Simulation summary

Crystal & Case & Functional & Exfoliation energy from HSE06 with the Tkatchenko–Scheffler correction [meV/Å²] \\
\hline
trigonal iridium ditelluride & scheme: MBD-FI, parts: layers & HSE06+TS & 54.9 \\